Computed values

## a single Ru adatom at a B step (with a triangular microfacet), with Cu in every third site of its edge, of Ru(0001)
RPBE results
remark: the same calculation in r2SCAN+rVV10 missed its lab check on barriers; functionals disagree on its spin; the added element's arrangement is assumed
Ea for hopping on the upper terrace: 0.740 eV
migration barrier along the step bottom, by hopping: 0.853 eV
E_hop for descent over the step (from the upper edge): 0.683 eV
EES (hopping), descent saddle relative to terrace saddle: 0.197 eV
descent saddle-point energy for the exchange mechanism, relative to the upper-edge adsorption site: 0.269 eV
Ehrlich-Schwoebel (ES) barrier, exchange mechanism, as descent saddle minus terrace saddle: -0.216 eV

## single Pt adatom at a densely packed step edge of Mo(110)
DFT (PBEsol) results
remark: the same calculation in r2SCAN+rVV10 missed its lab check on barriers
Ea for hopping on the upper terrace: 0.609 eV
migration barrier along the step bottom, by hopping: 0.478 eV
E_hop for descent over the step (from the upper edge): 0.779 eV
EES (hopping), descent saddle relative to terrace saddle: 0.297 eV
descent saddle-point energy for the exchange mechanism, relative to the upper-edge adsorption site: 0.847 eV
Ehrlich-Schwoebel (ES) barrier, exchange mechanism, as descent saddle minus terrace saddle: 0.365 eV

## isolated rhodium adatom at an A step on Rh(111)
RPBE results
remark: the same calculation in r2SCAN+rVV10 missed its lab check on barriers
Ea for hopping on the upper terrace: 0.150 eV
migration barrier along the step bottom, by hopping: 0.677 eV
E_hop for descent over the step (from the upper edge): 0.606 eV
EES (hopping), descent saddle relative to terrace saddle: 0.425 eV
descent saddle-point energy for the exchange mechanism, relative to the upper-edge adsorption site: 0.423 eV
Ehrlich-Schwoebel (ES) barrier, exchange mechanism, as descent saddle minus terrace saddle: 0.243 eV

## a single Cu adatom at a close-packed step, with Bi in every second site of its edge, of Cu(100)
DFT (PBEsol) results
remark: the same calculation in r2SCAN+rVV10 missed its lab check on barriers; the adatom is metastable, as it's lower once it enters or rearranges the surface; it may sink or react before it hops; the added element's arrangement is assumed
Ea for hopping on the upper terrace: 0.631 eV
migration barrier along the step bottom, by hopping: 0.486 eV
E_hop for descent over the step (from the upper edge): 0.872 eV
EES (hopping), descent saddle relative to terrace saddle: 0.525 eV
descent saddle-point energy for the exchange mechanism, relative to the upper-edge adsorption site: 0.027 eV
Ehrlich-Schwoebel (ES) barrier, exchange mechanism, as descent saddle minus terrace saddle: -0.320 eV

## isolated iridium adatom at an A step on Ir(111)
DFT (PBEsol) results
remark: the same calculation in r2SCAN+rVV10 missed its lab check on barriers
Ea for hopping on the upper terrace: 0.412 eV
migration barrier along the step bottom, by hopping: 1.255 eV
E_hop for descent over the step (from the upper edge): 0.526 eV
EES (hopping), descent saddle relative to terrace saddle: -0.272 eV
descent saddle-point energy for the exchange mechanism, relative to the upper-edge adsorption site: 0.459 eV
Ehrlich-Schwoebel (ES) barrier, exchange mechanism, as descent saddle minus terrace saddle: -0.338 eV